rev-vdW-DF2 run on H2* → 2 H* on acac-precovered Rh(211) (2.2 acac/nm²), 1.78 nm² cell, acac: acetylacetonate (remark: this method missed its lab check on clean surfaces' barriers; it may split as it lands) finished: activation barrier from the adsorbed reactant = 0.02 eV
optB88-vdW//rev-vdW-DF2 run on surface reaction Ir(acac)(CO)2* → Ir(CH3C(O)CC(CH3)O)(CO)2* + H* on the Ir(211) surface carrying 2.2 preadsorbed Si per square nanometre, 1.82 nm² cell, acac: acetylacetonate (remark: the same calculation in rev-vdW-DF2 missed its lab check on clean surfaces' barriers) finished: activation barrier from the adsorbed reactant = 0.75 eV, energy of the transition state relative to the gas-phase reactant = -2.56 eV
r2SCAN+rVV10//rev-vdW-DF2 run on H2O* → OH* + H* on Ru(0001) precovered with 1.3 dmpd nm⁻², 1.59 nm² cell, dmpd: 2,4-dimethylpentadienyl (remark: the same calculation in rev-vdW-DF2 missed its lab check on clean surfaces' barriers) finished: activation barrier from the adsorbed reactant = 0.67 eV, reverse activation barrier from the separately adsorbed products = 1.16 eV
r2SCAN+rVV10//rev-vdW-DF2 run on Mo((CH3)3CN)2Cl2(ads) → Mo((CH3)3CN)2Cl(ads) + Cl(ads) on the Mo(110) surface precovered with 11.4 H atoms per nm², surface cell area 1.75 nm² (remark: the same calculation in rev-vdW-DF2 missed its lab check on clean surfaces' barriers; the barrier may be too high, as the path starts above the reactants' lowest state) finished: activation barrier from the adsorbed reactant = 0.66 eV, energy of the transition state relative to the gas-phase reactant = -4.15 eV